compound & space group & system & functional & workfunction [eV] \\
\hline
Co$_2$Pd$_3$Ni (11$\bar{2}$0) & #156 & 6.6 Å film & r2SCAN & 4.52 \\